DFT-PBEsol run on Sc2Ir3Zn in #164 finished: elastic constant C33 = 324.8 GPa, elastic constant C44 = 68.11 GPa, Poisson's ratio (Hill average) = 0.322, longitudinal speed of sound in a polycrystal = 4.733 km/s, transverse speed of sound in a polycrystal = 2.424 km/s, elastic Debye temperature = 326.4 K
DFT (r2SCAN) run on SrPt3 in #166, neutral vacant Pt site (site 3 of 3), 36-atom supercell finished: mean outward shift of the defect site's first shell of neighbours = -0.013 Å, largest shift of a host atom = 0.160 Å